Ni$_{16}$Tm$_6$Zn$_7$ [Fm$\bar{3}$m]; r2SCAN meta-GGA; density: 9.74 g/cm³; energy above competing phases: 8 meV/atom; states at Fermi level: 0.47 per eV per atom
BiO$_3$Tl [R$\bar{3}$]; HSE06 hybrid DFT; computed band gap: 1.77 eV
HgIn$_4$Se$_8$Zn [F$\bar{4}$3m]; r2SCAN+rVV10; bulk modulus: 65 GPa
Al$_3$BaIr$_3$Zr$_2$ [P4/nmm], (001) slab; r2SCAN meta-GGA; work function: 2.03 eV